amorphous InGaZnO4 (cooled at 270 K/ps), O atom (bonded to 2 In and 2 Ga; to 2 In, 1 Ga and 1 Zn without the defect; 3.61 Å from the defect) at interstitial H (charge -1; as H on metal; nearest metals Zn at 1.7 Å, In at 1.8 Å, Zn at 2.9 Å, Ga at 3.2 Å and In at 3.4 Å)
functional: r2SCAN meta-GGA
remark: such values missed their lab check; a learned potential made the glass; usually not the lowest form at this charge; includes a lasting rearrangement of the glass
¹⁷O quadrupolar coupling constant C_Q: 1.48 MHz
asymmetry parameter η of the electric field gradient tensor: 0.83